amorphous ternary oxide containing indium and gallium in a mole ratio of 1 to 2, Ga atom (bonded to 4 O; 3.27 Å from the defect) at interstitial H (charge -1; as H on metal; nearest metals Ga at 1.5 Å, Ga at 1.9 Å, Ga at 2.8 Å, In at 3.0 Å and Ga at 3.1 Å) by HSE06 on r2SCAN geometries (remark: such values missed their lab check; a learned potential made the glass; usually not the lowest form at this charge; the sign means little, as η is near 1) → quadrupole coupling C_Q of ⁷¹Ga -12.0 MHz
amorphous ternary oxide containing gallium and zinc in a mole ratio of 5 to 1, Ga atom (bonded to 6 O; 3.94 Å from the defect) at interstitial H (charge -1; as a hydroxyl; nearest metals Zn at 2.2 Å, Ga at 2.6 Å, Ga at 2.7 Å, Ga at 2.8 Å and Ga at 2.9 Å) by HSE06 on r2SCAN geometries (remark: such values missed their lab check; a learned potential made the glass; metals trap two of the electrons; includes a lasting rearrangement of the glass) → quadrupole coupling C_Q of ⁷¹Ga 21.7 MHz